Simulation summary

compound, system, functional, remark, result
"hydroxylated rutile SnO2(110), with 4.7 terminal OH and 4.7 bridging OH per nm²", "Hf atom (in Cl3Hf; bonded to 3 Cl, and to 2 O of the surface) of the adsorbed product of the step O-H* + HfCl4 → O-HfCl3* + HCl, coverage 0.78 per nm²", PBEsol ΔSCF on r2SCAN+rVV10 geometries, "its lab check passed, but had no case like this; its calibration, in a metal, may not carry over; the product may have lower forms; less sure for a transition metal in a compound", "Hf 4f7/2 core ionization energy (relative to the vacuum level of the surface with no adsorbate, calibrated using one experimental peak) 21.53 eV"
the gas-phase ligand exchange MoO2Br2 + SiH2Cl2 → MoH(O)2Br + SiHBrCl2, -, ωB97X-D3(BJ), -, "entropy of activation at 298 K and 1 bar (singlet pathway, from separated reactants) -173.6 J/(mol K); ZPVE term in the enthalpy barrier for the singlet channel with respect to infinitely separated reactants 3.4 kJ mol⁻¹"
isolated neutral K–Pb diatomic system, "different orbitals for different spins, lowest state found", scalar-relativistic LDA, unlike r2SCAN's, 2M_S at R = 0.5 Å 1; 2M_S at R = 0.6 Å 3
gaseous Co(SiH3)(CO)4⁺, "doublet, cation of: tetracarbonyl(silyl)cobalt", ωB97X-D3(BJ), -, ZPVE 1.599 eV
(001) silicon with HfO2 over an interlayer of SiO2, O atom (bonded to 2 Si at 1.62 to 1.69 Å with an angle of 140°; 3.4 Å from the defect's centre; 1.0 Å into the amorphous SiO2 from the Si/SiO2 interface at the channel's upper face) at a Si dangling bond (backed by three Si) (charge -1; 0.2 Å into the Si from the Si/SiO2 interface at the channel's upper face) in a stack, r2SCAN ΔSCF on HSE06 geometries, atoms' shifts narrowly missed their lab check; one small model of the interface, O 1s chemical shift relative to the same atom in the absence of the defect -0.53 eV
antipolar o-HfO2 (Pbca) with 3.12% Ca cation substitution compensated by 1.56% vacancies on the O sublattice, "fully relaxed, single Hf31CaO63 SQS", DFT (r2SCAN), not checked against measurements, "pseudocubic lattice parameter, shortest axis 5.011 Å; bpc (apc ≤ bpc ≤ cpc) 5.084 Å; longest pseudocubic lattice constant 5.236 Å"
gas-phase dissociation SnCl2(OEt) → SnCl(OEt) + Cl, -, ωB97M-V//ωB97X-D3(BJ), not checked against measurements, dissociation energy at 0 K 1.81 eV
Chevrel-phase Mo3Te4, r²SCAN geometry, r2SCAN+SOC, "its Fermi surface is small, so slight doping could change this greatly", ρ₀λ product along a (constant mean free path approximation) 136 ×10⁻¹⁶ Ω m²; ρλ along the c axis at constant λ 219 ×10⁻¹⁶ Ω m²; ρ0λ from the directionally averaged conductivity in the constant-mean-free-path approximation 156 ×10⁻¹⁶ Ω m²
3C-SiC crystal (F-43m) with 3.0×10²¹ antimony atoms per cubic centimeter incorporated on 6.25% of its carbon sites, "neutral dopants on a regular lattice, r2SCAN cell of the dopant-free crystal", DFT (r2SCAN), not checked against measurements, average relative lattice constant change expected on relaxing the supercell 2.298 %; dopant lattice expansion coefficient β = (Δa/a)/N 7.60 Å3; calculated lattice-strain contribution to the doping-induced band gap change 0.045 eV
gas-phase ion-pair formation e⁻ + Hf(MeCp)(NMe2) → Hf(NMe2)⁺ + MeCp⁻ + e⁻, -, ωB97M-V//ωB97X-D3(BJ), not checked against measurements; a ground state's spin is unsure; spin-contaminated, thermochemical reaction threshold ΔE(0 K) 8.43 eV
reaction Ir(acac)(CO)2* → Ir(CH3C(O)CC(CH3)O)(CO)2* + H* on Ir(111) precovered with 1.2 acac per nm², "1.61 nm² cell, acac: acetylacetonate", harmonic transition-state theory on optB88-vdW//rev-vdW-DF2, "the same calculation in rev-vdW-DF2 missed its lab check on clean surfaces' barriers; may be too fast, as any rise to the separated fragments isn't counted", "base-10 logarithm of the forward reaction rate constant in s⁻¹ at 200 °C 2.9; base-10 logarithm of the forward reaction rate constant in s⁻¹ at 300 °C 4.5; base-10 logarithm of the forward reaction rate constant in s⁻¹ at 400 °C 5.7; log10 of the reactive sticking coefficient at 300 °C, neglecting site blocking by the layer 0.0"
clean CoO(100) slab, "reaction Co* + 2 Hhfac(g) → Co vacancy holding 2 H + Co(hfac)2(g) at a top Co atom (originally bonded to 5 O), 1.42 nm² supercell", rev-vdW-DF2//r2SCAN+rVV10, r2SCAN+rVV10 missed its lab check on which materials etch; a structure isn't fully relaxed; another spin state is close in energy; its electronic state is in doubt, overall reaction energy per atom removed -1.15 eV